Within MACE-MPA-0 (machine-learned potential), PdCo2Sn4 (space group No. 12) is found to have a lowest zone-center optical phonon frequency (negative if imaginary) of 80.09 cm^-1. CuAl2-type AgIn2 (uniaxial strain ∥ [110]: +1.5%) was studied in HSEsol (remark: doubtful: the k-mesh, or the interpolation on it, may be too coarse), where its strain energy equals -0.125 meV atom⁻¹ and its uniaxial stress (tension positive) equals -0.057 GPa. Within r²SCAN+rVV10, Sn4S3Se (space group No. 25) is found to have an atomic volume of 25 Å³/atom. Within MS2, Y2AsBi (space group No. 123) is found to have an atomic volume of 28 Å³/atom. LaAu2Zn2 (space group No. 139) was studied in GAM, where its E_form equals -0.2 eV/atom. MgCu2SiSSe3 (space group No. 1) (ordering with P1 symmetry, 67% of pairs unlike) was studied in SevenNet-l3i5 (machine-learned potential), where its atomic volume equals 22 Å³/atom. Within SCAN0, AgAlGeS4 (space group No. 82) (uniaxial strain ∥ [001]: -2%) is found to have an energy at which optical absorption first reaches 10 per micrometre of 4.453 eV, a 589 nm reflectivity of 16.60 %, a refractive index at 589 nm of 2.375, an extinction coefficient κ (λ = 589 nm) of 0.000, a refractive index at 193 nm of 3.043 and an extinction coefficient κ (λ = 193 nm) of 1.278. Within HLE16, KAgHgS2 (space group No. 12) is found to have an average electron effective mass of 0.43 m₀. Within DFT (r2SCAN), MgZn3Hg2S6 (space group No. 1) is found to have a hole effective mass (harmonic mean over directions) of 0.438 m₀, a Voigt–Reuss–Hill shear modulus of 24.49 GPa, a VRH Young's modulus of 65.58 GPa, a Poisson's ratio (Hill) of 0.339 and a polycrystalline longitudinal elastic wave velocity vl of 4.431 km/s. CrCd3Te4 (space group P-43m) (on the lattice of CrCu3Te4) was studied in DFT-PBEsol, where its near-Fermi-level density of states (DOS, window half-width ≈ 0.2 eV) equals 0.443 states/eV per atom, its electron spin polarization in an energy window around EF equals 91.77 % and its maximum spin magnetic moment on a single atom equals 3.682 μ_B. CuCoSnSe4 (space group Imma) (+1% biaxial strain in the (001) plane) was studied in DFT (r2SCAN), where its calculated minimum direct band gap equals 0.352 eV. Within DFT (LDA), In2GaPAs2 (space group No. 119) is found to have a C44 of 45.29 GPa, a Poisson's ratio (Hill) of 0.279, an empirically predicted hardness HV of 5.224 GPa, a polycrystalline longitudinal elastic wave velocity vl of 4.598 km/s, a vt (polycrystal) of 2.544 km/s and a Debye characteristic temperature from elastic data of 289.1 K. ZrTiNi2Au2Al2 (space group P3m1) was studied in PET-OMat-S (machine-learned potential), where its K0 equals 138 GPa. Within DFT-PBEsol, EuCa2Ga4 (space group No. 71) is found to have a near-Fermi-level density of states (DOS, window half-width ≈ 0.2 eV) of 1.079 states/eV per atom, an electron spin polarization in an energy window around EF of 59.05 % and a maximum spin magnetic moment on a single atom of 6.512 μ_B. Within DFT-PBEsol, Co2NiCu2 (space group C2/m) (-1% uniaxial strain along [010]) is found to have a longest Co–neighbour distance in the first coordination sphere of 2.539 Å and an average lateral strain of 0.299 %. LiSnNO (space group No. 59) was studied in r²SCAN-L (remark: doubtful), where its hole effective mass (harmonic mean over directions) equals 0.864 m₀. Within sX-LDA, Be2Si2P3Sb (space group C2) is found to have an average electron effective mass of 0.28 m₀. Within hybrid DFT (HSE06), TaTiSi (space group No. 129) is found to have an atomic volume of 16 Å³/atom. ZrCdAl2 (space group No. 123) was studied in RPA@r²SCAN, where its E_form equals -0.4 eV/atom. Within BLYP, LuNi6Se8 (space group No. 225) (fixed LuCu6Se8 cell) is found to have a calculated bandgap of 0.0 eV. MnCuNi2Al4 (space group P4/mmm) was studied in PBEsol+SOC, where its net magnetization equals 0.3 μB per atom. Within HSE06+D3, H2InCl5 (space group No. 1) (fixed H2GaCl5 cell) is found to have an average electron effective mass of 0.77 m₀. Within r²SCAN0, Ca2LaInS4 (space group P2/m) (+2.4% biaxial strain in the (001) plane) is found to have a calculated minimum direct band gap of 2.058 eV. α-tetrathiafulvalene (C6H4S4) was studied in PET-MAD-S 1.6+D3(BJ) (machine-learned potential) (remark: without LO-TO splitting), where its highest Γ-point phonon frequency equals 3221 cm^-1. Within DFT (LDA), CTe2 (space group No. 136) (P = 2 GPa) is found to have an atomic volume of 28 Å³/atom. Hf3S5Te (space group P3m1) (+3.6% biaxial strain in the (0001) plane) was studied in rev-vdW-DF2, where its near-Fermi-level density of states (DOS, window half-width ≈ 0.2 eV) equals 0.227 states/eV per atom, its strain energy equals 23.35 meV atom⁻¹ and its mean in-plane stress (negative in compression) equals 4.422 GPa. Within DFT (r2SCAN), MnCoNi14 (space group No. 38) (uniaxial strain ∥ [010]: -2.4%) is found to have a near-Fermi-level density of states (DOS, window half-width ≈ 0.4 eV) of 1.036 states/eV per atom, an electron spin polarization in an energy window around EF of -72.13 %, a maximum spin magnetic moment on a single atom of 3.503 μ_B, a strain energy of 6.004 meV atom⁻¹ and a uniaxial stress (tension positive) of -7.746 GPa. Rb2SBr4 (space group No. 139) was studied in DFT (r2SCAN), where its atomic volume equals 38 Å³/atom. Within DFT (r2SCAN), Mg4PbP2Bi2 (space group P4/mmm) is found to have an atomic volume of 28 Å³/atom. Within DFT (r2SCAN), Li4TiS4 (space group I-42m) is found to have a Debye characteristic temperature from elastic data of 344.6 K. Within PET-MAD-S 1.6 (machine-learned potential), antifluorite Mg2Si (uniaxial strain ∥ [111]: +2.4%) is found to have a lowest zone-center optical phonon frequency (negative if imaginary) of 252.9 cm^-1. Pb2ZrSnO6 (space group No. 25) ((001) biaxial strain, ε = -1%) was studied in WC, where its atomic volume equals 14 Å³/atom.